Calculated properties

| formula | space group | theory | bare Drude plasma energy [eV] | smallest principal Drude plasma energy ħω_p [eV] | ħω of the lowest plasmon [eV] | −ε1/ε2 at 633 nm | solar-weighted absorptance of an optically thick sample [%] | daylight transmission at 10 nm thickness [%] |
|---|---|---|---|---|---|---|---|---|
| FeNi2Cu | P4/mmm | r2SCAN meta-GGA | 6.74 | 6.11 | 11.46 | 0.26 | 32 | 18 |